DFT results

* MoO2N/β-Mo2N(001) (mixed Mo/N termination): optB88-vdW//rev-vdW-DF2 (remark: the same calculation in rev-vdW-DF2 missed its lab check) formation energy (against Mo(s), NH3(g), H2O(g) and H2(g)) -2.33 eV
* HfSiO4 in non-crystalline form, one H2 molecule, at the migration bottleneck of one glass model, inside a ring with 3 Hf, 4 Si and 7 O members, centred 1.95 Å from the nearest atom before gas insertion, tightest contact 2.09 Å from guest H to host O: rev-vdW-DF2 on r²SCAN+rVV10 geometries (remark: not checked against measurements; a learned potential made the glass) barrier to permeation (highest point of the easiest path through the glass, relative to the free gas) 0.84 eV, barrier to diffusion (highest point of the easiest path through the glass, relative to the lowest site) 1.04 eV
* O vacancy plus added NH near the interface between amorphous HfO2 and the amorphous In3GaZn2O8 beneath it, in the amorphous In3GaZn2O8, 0.5 Å away from interface 1: HISS (remark: one site in one model; a lower structure may be missing; not checked against measurements) passivation reaction energy (negative if exothermic) exchanging atoms with N2 molecules and H2 molecules (Fermi level at mid-gap of amorphous In3GaZn2O8) 0.04 eV, passivation reaction energy (negative if exothermic) from NH3, releasing H2 (Fermi level at mid-gap of amorphous In3GaZn2O8) 1.27 eV
* rutile-phase TiO2 containing 2 Ga in place of Ti and 1 vacant O site per 24 formula units, lowest arrangement found, stress-free, space group Amm2, the ideal rutile cell's axes a ≤ b: r²SCAN+rVV10 (remark: this method missed its lab check; undoped rutile TiO2 comes out much too soft) soft-mode frequency along a 60 cm-1, soft-mode frequency along b 60 cm-1, soft-mode frequency along c 64 cm-1, soft-mode share of the ionic permittivity along a 0.12, soft-mode share of the ionic permittivity along b 0.12, soft-mode share of the ionic permittivity along c 0.15
* the gas-phase dissociation Mo(PhEt)(CO)2 → Mo(PhEt)(CO) + CO, PhEt: ethylbenzene: B2GP-PLYP-D3(BJ)//ωB97X-D3(BJ) (remark: not checked against measurements) bond dissociation energy at 0 K 2.19 eV
* Pt ad-cluster of 3 atoms on Ti(0001), putative global minimum, unreacted with the surface: r²SCAN+rVV10 (remark: this method missed its lab check; the slab's magnetism may be an artefact) binding energy per atom against isolated adatoms (positive if bound) 0.16 eV, energy to detach one atom as an isolated adatom 0.28 eV, energy per atom relative to the bulk metal -1.25 eV, binding energy per atom against free atoms (positive if bound) 7.36 eV
* wurtzite gallium mononitride, Cl(N), charge +2, atom: N with 4 Ga at 1.89 to 1.97 Å, 3.3 Å from the defect: r²SCAN Bader charge of N (ground state) -1.60 e, change in the Bader charge of N (from the perfect crystal) 0.01 e
* an N vacancy near the interface of Si3N4 on the polar faces of Al0.25Ga0.75N, 1.4 Å into the amorphous Si3N4 from interface 2, the N face, (000-1), of Al0.25Ga0.75N against Si3N4, total charge +2, reaction: H in the N vacancy → the vacancy + H on a nearby anion: r²SCAN + transition-state theory with a kT/h prefactor (remark: one path at one site in one model; not checked against measurements) log10 of the zero-point-corrected forward rate per second (at 125 °C) 0.5, log10 of the zero-point-corrected forward rate per second (at 400 °C) 5.8, log10 of the zero-point-corrected reverse rate per second (at 125 °C) -15.8, log10 of the zero-point-corrected reverse rate per second (at 400 °C) -3.9
* MoOCl4* + Si* → MoOCl3* + SiCl* on Si-terminated Mo3Si(110): r²SCAN+rVV10//rev-vdW-DF2 (remark: this method puts whole depositions too far uphill) reaction energy (each species adsorbed separately) -0.37 eV
* ion-pair process e⁻ + Ir(CO)2(NO) → [Ir(CO)(NO)]⁻ + [CO]⁺ + e⁻ (gas phase): B2GP-PLYP-D3(BJ)//ωB97X-D3(BJ) (remark: not checked against measurements) thermochemical threshold energy at 0 K 14.64 eV
* gas-phase reaction e + TaCl3Br → TaCl3 + Br⁺ + 2e: B2GP-PLYP-D3(BJ)//ωB97X-D3(BJ) (remark: not checked against measurements; includes a large, rough spin-orbit shift; a ground state's spin is unsure) thermochemical threshold energy at 0 K 15.45 eV
* AlF3 adsorbed on the Rh (111) facet: r²SCAN+rVV10//rev-vdW-DF2 (remark: the same calculation in rev-vdW-DF2 missed its lab check; the slab's lower magnetic state isn't used) adsorption energy (negative if bound) -1.69 eV, formation energy (against Al(s), HF(g) and H2(g)) -5.48 eV
* TiN(001)/a-HfO2/TiN(001) stack with 5.2 extra O atoms per nm², Si on Ti's site (0.9 Å outside the electrode's outer plane; nearest its centre are Si at 0.0 Å, O at 1.7 Å and O at 1.7 Å) in a stack: PBEsol on r²SCAN geometries (remark: atoms' shifts narrowly missed their lab check; one small model of the interface; the stack has a lower, rebuilt form; includes a wider rearrangement of the stack; atoms move off their sites) initial-state Ti 2p binding-energy shift caused by the defect (one atom 3.5 Å from the defect's centre, the 2nd highest in value of 3 sorts there) 0.19 eV, initial-state Ti 2p binding-energy shift caused by the defect (one atom 3.5 Å from the defect's centre, the highest in value of 3 sorts there) 0.72 eV
* gas-phase reaction RhCp(C2H4)2 + NH3 → Rh(NH2)(C2H4)2 + CpH: ωB97M(2)//PBE0-D3(BJ) (remark: not checked against measurements) reaction enthalpy at 298 K 233.4 kJ/mol
* gaseous SbH2(NCO)⁻, doublet, anion of: dihydrido(isocyanato)antimony: ωB97X-D3(BJ) zero-point energy 0.661 eV, lowest harmonic wavenumber 55 cm-1, highest harmonic wavenumber 2218 cm-1
* an isolated pair of neutral B and Te atoms, lowest electronic state found, positive if the Te end is positive: scalar-relativistic r²SCAN dipole moment (0.45 Å apart) 3.65 D, dipole moment (0.5 Å apart) 3.49 D, dipole moment (0.6 Å apart) 3.54 D, dipole moment (0.7 Å apart) -1.07 D, dipole moment (0.8 Å apart) -0.92 D, dipole moment (0.9 Å apart) 0.38 D
* clean GaAs(111)B-(2×2) surface, reaction PH3(g) → PH2* + H* (dissociative adsorption) at two atoms of one trimer (bare As and bare As), surface cell area 1.66 nm²: r²SCAN+rVV10 length of the new P-As bond in the product 2.34 Å, length of the new H-As bond in the product 1.53 Å
* Al(CH3)I adsorbed on θ-CuAl2(001) with Al termination: RPBE//rev-vdW-DF2 (remark: the same calculation in rev-vdW-DF2 missed its lab check) formation energy (against Al(s), CH4(g), HI(g) and H2(g)) -0.94 eV
* interstitial N in a stack of amorphous Al2O3 sandwiched between W(110) electrodes, with an excess of 6.2 O per nm², interface 1, 1.3 Å from the electrode's surface plane, 8.8×10¹³ /cm²: r²SCAN (remark: one site in one model; the defect moves or rebonds away from this site; includes a wider rearrangement of the stack; another form of the defect shifts it differently; only its sign was checked against measurements) shift of the electron barrier (positive if the effective work function rises) 0.15 eV
* polar orthorhombic (Pca21) Hf0.5Zr0.5O2 with Ti on 6.25% of the cation sites, clamped to the polar phase's (001) plane at -1% biaxial strain, in its own lowest orientation, one quasi-random Hf15Zr15Ti2O64 cell: r²SCAN+rVV10 (remark: not checked against measurements) energy relative to the polar Pca21 film 0.0 meV per formula unit
* beta-carborundum, nearest-neighbor H(i)–V(Si) pair, 3C polytype, charge 0, spin 3/2, about C3v symmetry, nucleus: Si with 4 C at 1.88 to 1.89 Å, 4.61 Å from the atom with the most spin, mean of 3 alike: r²SCAN on HSE06 geometries (remark: a state with opposed spins is lower; not HSE06's ground state; the isotropic part lacks core polarization) isotropic ²⁹Si hyperfine coupling a -2.22 MHz, axial ²⁹Si hyperfine coupling b (A∥ = a + 2b) -0.50 MHz
* atomistic model 2 of SiO2 on the (001) surface of silicon, added Cl atom (unbonded; 0.7 Å into the amorphous SiO2 from the interface) at a regular Si-Si bond with added Cl (charge -1; 1.1 Å into the Si from the interface) in a stack: HSE06 ΔSCF (remark: atoms' shifts narrowly missed their lab check; one small model of the interface; the passivant doesn't stay bonded at the defect) core-level Cl 2p3/2 binding energy (from the valence band maximum of Si, calibrated to one measured line) 195.93 eV
* H on an interstitial site at the (113) twin boundary in C54-structured TiSi2, one solute atom per 0.72 nm², Miller indices for the setting with short a, intermediate b and long c: GGA-PBEsol (remark: not checked against measurements) segregation energy from an interstitial site in bulk TiSi2 (negative if bound) (most stable site) -0.58 eV
* monolayer NbOBr2 in the NbOI2 structure, at -2% strain along the halogen-bridged axis with the other axis held, relaxed from a polar start: GGA-PBEsol (remark: not checked against measurements) valence band maximum relative to the vacuum above -5.643 eV, conduction band minimum relative to the vacuum above -4.840 eV